{"compound": "Bi2O3", "space_group": "Pa-3", "method": "r²SCAN", "mass per unit volume [g/cc]": 8.50, "expt.": "Bi2O3 (α, P21/c): density 9.39 g/cm³"}
{"compound": "Li7BiS2", "space_group": "I4_1/amd, No. 141", "method": "r²SCAN+rVV10", "calculated direct gap Eg^dir [eV]": 2.54}
{"compound": "NaMg2GaTe4", "space_group": "I-4", "method": "derived from HSE06, and from the study of doping limits (r²SCAN+rVV10, against HSE06's band edges)", "doping-limit window width [eV]": 0.37}
{"compound": "AgBe2InTe4", "space_group": "I-4, No. 82", "method": "r²SCAN+rVV10", "incompressibility [GPa]": 53}
{"compound": "SrCa3GeSi", "space_group": "P2_1/m, No. 11", "method": "HSE", "enthalpy of formation [eV atom⁻¹]": -0.56}
{"compound": "PtGe3O8(100) slab", "space_group": "C2/m, No. 12", "method": "r²SCAN", "surface energy σ [J/m2]": 1.48}
{"compound": "Mn2GeSi4O12", "space_group": "P1, No. 1", "method": "r²SCAN+U+rVV10", "atomic volume [Å³/atom]": 11.9}
{"compound": "Ga2SnGeTe2", "space_group": "R3m, No. 160", "method": "r²SCAN+rVV10", "enthalpy of formation [eV atom⁻¹]": -0.26}
{"compound": "Te4S5", "space_group": "C2, No. 5", "method": "HSE06 with spin-orbit coupling", "calculated energy band gap [eV]": 1.28}
{"compound": "AgInSn2Se2S4", "space_group": "I4_1/amd, No. 141", "method": "r²SCAN", "mass per unit volume [g/cc]": 5.02, "ΔE vs. competing phases [meV atom⁻¹]": 21, "E_coh per atom [eV atom⁻¹]": 3.35}
{"compound": "Ag4Au4As", "space_group": "I4/mmm, No. 139", "method": "r²SCAN", "magnetization M [μB per atom]": 0.00}
{"compound": "Pd3Zn10", "space_group": "I-42m, No. 121", "method": "r²SCAN", "shear modulus μ [GPa]": 50, "Young's modulus (Y) [GPa]": 132}
{"compound": "NbNiTe2", "space_group": "Pmna", "method": "r²SCAN+rVV10", "mass per unit volume [g/cc]": 7.42, "ΔE vs. competing phases [meV atom⁻¹]": -35, "E_coh per atom [eV atom⁻¹]": 4.67, "density of states at the Fermi energy [per eV per atom]": 0.49}
{"compound": "PtCd", "space_group": "P2_13, No. 198", "method": "r²SCAN", "enthalpy of formation [eV atom⁻¹]": -0.26}
{"compound": "BaTiN2(102) slab", "space_group": "Pbca, No. 61", "method": "r²SCAN", "surface energy σ [J/m2]": 1.21}
{"compound": "lithium molybdate (Li2MoO4)", "space_group": "Fd-3m, No. 227", "method": "r²SCAN+U+rVV10", "incompressibility [GPa]": 77}
{"compound": "SrLa8Zr7N16", "space_group": "P-1, No. 2", "method": "r²SCAN", "atomic volume [Å³/atom]": 15.0}
{"compound": "CdAl3SiN5", "space_group": "P21", "method": "HSE", "calculated direct gap Eg^dir [eV]": 4.17, "calculated band gap with SOC [eV]": 3.99, "mass per unit volume [g/cc]": 4.42, "ΔE vs. competing phases [meV atom⁻¹]": 70}
{"compound": "aluminum antimonate (AlSbO4)", "space_group": "P2_12_12, No. 18", "system": "(101) facet", "method": "r²SCAN+rVV10", "surface energy σ [J/m2]": 1.78}
{"compound": "Ho2AlGe2(112) slab", "space_group": "Immm, No. 71", "method": "r²SCAN", "vacuum work function [eV]": 3.81}
{"compound": "Cs16Ag7Bi8InBr48", "space_group": "I4, No. 79", "method": "HSEsol", "calculated energy band gap [eV]": 1.04}
{"compound": "SrTm2Se4", "space_group": "Pnma, No. 62", "method": "r²SCAN+rVV10", "incompressibility [GPa]": 61}
{"compound": "Ba2S", "space_group": "P-3m1, No. 164", "method": "r²SCAN", "mass per unit volume [g/cc]": 3.66, "ΔE vs. competing phases [meV atom⁻¹]": 84, "E_coh per atom [eV atom⁻¹]": 3.88, "density of states at the Fermi energy [per eV per atom]": 0.87}
{"compound": "Bi3ScS6", "space_group": "P21/c", "method": "r²SCAN+rVV10", "enthalpy of formation [eV atom⁻¹]": -0.85}
{"compound": "Mg4ZrN4", "space_group": "P-1", "system": "(111) surface", "method": "r²SCAN", "surface energy σ [J/m2]": 1.42}
{"compound": "Sr3Ru8O18(001) slab", "space_group": "C2/m, No. 12", "method": "r²SCAN", "remark": "on the Sr side of (001), next to O and Sr", "H2 dissociation barrier starting from the gas-phase molecule at the r2SCAN level [eV]": 0.19, "H2 dissociation TS energy (r2SCAN) [eV]": 0.19, "final-state energy for H2 dissociation onto adjacent sites (r2SCAN) [eV]": 0.15}
{"compound": "KNaZnB2O5", "space_group": "P-1, No. 2", "method": "r²SCAN", "magnetization M [μB per atom]": 0.00}
{"compound": "Cu2Cd3Ge4S12(101) slab", "space_group": "I-4, No. 82", "method": "r²SCAN", "surface energy σ [J/m2]": 0.52}
{"compound": "In2VO4(AsO4)", "space_group": "Amm2, No. 38", "method": "r²SCAN+rVV10", "magnetization M [μB per atom]": 0.00}
{"compound": "SrCa2Al6C6", "space_group": "P-31m, No. 162", "method": "r²SCAN", "incompressibility [GPa]": 129}
{"compound": "Ca5La6PdGa18O6S36", "space_group": "P1", "method": "HSE", "atomic volume [Å³/atom]": 22.1}
{"compound": "Pb3HgRu4O14", "space_group": "R-3m, No. 166", "method": "r²SCAN", "atomic volume [Å³/atom]": 12.5}